Calculated properties

Crystal	System	Method	Remark	Result
adsorbed O3 on Ir(111) with preadsorbed CH2CHCH2 at 2.9 per nm²	supercell area of 1.03 nm²	rev-vdW-DF2	an adsorbed state may be short-lived; it may split as it lands	smallest bond length between O of the adsorbate and Ir of the surface 1.99 Å; longest O-O bond length in the adsorbate 1.48 Å
O3 on the bare IrO2(110) surface	molecular adsorption, coverage 0.83 nm⁻²	r²SCAN+rVV10	the thin slab distorts	shortest O_ads–Ir_surf bond distance 1.93 Å; largest adsorption-induced change in O-O bond length 0.160 Å